DFT results

We ran MACE-MPA-0+D3(BJ) (machine-learned potential) on a (110) slab of BeCN2 (I-42d, No. 122) (13.6 Å film) and found that its surface energy is 0.18 J/m2.
When a (100) slab of Ba2As (I4/mmm, No. 139) (9.8 Å film) is calculated with r²SCAN, the surface energy is 0.29 J/m2.
When the (11-20) surface of SrZn2F6 (P-31m) (10.6 Å film) is calculated with HISS (remark: doubtful: it includes the strain energy of another functional's geometry), the surface energy is 0.55 J/m2.
We ran HSE12 on a (10-10) slab of Mg3Sc3Pd2Au (P-62m, No. 189) (6.2 Å film) (remark: doubtful: it includes the strain energy of another functional's geometry) and found that its surface energy is 1.26 J/m2.
We ran r2SCAN+D3(BJ)-ATM on a (0001) slab of Mg4Zn3 (P63/m, No. 176) (6.9 Å film) and found that its surface energy is 0.86 J/m2.
We ran r2SCAN+rVV10 on a (0001) slab of Fe2Ni7 (P-31m, No. 162) (6.0 Å film) (remark: doubtful: it includes the strain energy of another functional's geometry) and found that its surface energy is 2.31 J/m2.
We ran BEEF-vdW on a (010) slab of Ti3Cu2Al4 (C2/m, No. 12) (8.5 Å film) (remark: doubtful: it includes the strain energy of another functional's geometry) and found that its surface energy is 1.75 J/m2.
We ran rMS-RPBEl on a (11-20) slab of In3Al2N2P3 (R3m, No. 160) (7.6 Å film) (remark: doubtful: it includes the strain energy of another functional's geometry) and found that its surface energy is 0.64 J/m2.
When a (100) slab of AcOBr (P4/nmm, No. 129) (8.5 Å film) is calculated with PBEsol, the surface energy is 0.67 J/m2.
We ran PBEsol on a (100) slab of LaRhNP (P4/nmm, No. 129) (7.8 Å film) and found that its surface energy is 1.53 J/m2.
We ran PET-MAD-S 1.6 (machine-learned potential) on a (11-20) slab of YPtP (P-6m2, No. 187) (10.2 Å film) and found that its surface energy is 1.53 J/m2.
We ran PBEsol on a (11-20) slab of WC-type HfS (10.1 Å film) and found that its surface energy is 2.12 J/m2.